Simulation summary

r²SCAN run on Th3OsAs2 in P4/nmm, tetragonal finished: calculated band gap = 0.00 eV